First-principles data

When barium rhodium antimonide (BaRh2Sb) in R-3m is calculated with PET-OMat-S (machine-learned potential), the formation energy is -0.53 eV per atom.